Computed values

When As on N's site next to Fe on Ga's site in wurtzite GaN (P63mc) (charge +2, spin 5/2, about Cs symmetry, nucleus: Ga with 4 N at 1.93 to 1.96 Å, 3.27 Å from the atom with the most spin, mean of 4 alike) is calculated with PBEsol on HSE06 geometries (remark: a state with opposed spins is lower; not HSE06's ground state; not a gapped ground state in this method; the isotropic part lacks core polarization), the isotropic ⁶⁹Ga hyperfine coupling a is 12.9 MHz and the axial ⁶⁹Ga hyperfine coupling b (A∥ = a + 2b) is 1.47 MHz.